Calculations on a neutral vacancy on the Au sublattice in AuAlS₂ (R-3m) (supercell of 64 atoms) with DFT-HSE06 yield a computed largest energy gap near the Fermi level of 2.407 eV and a computed energy of the lowest unoccupied state relative to the highest occupied state of 0.000 eV.